Task: estimate the PBEsol result for Pt7Ag in Fm-3m.
Answer: formation energy from the elements 0.00 eV atom⁻¹

Task: estimate the OFR2 result for Au5Cd4 in No. 139 (remark: doubtful: it includes the strain energy of another functional's geometry).
Answer: formation energy from the elements -0.13 eV atom⁻¹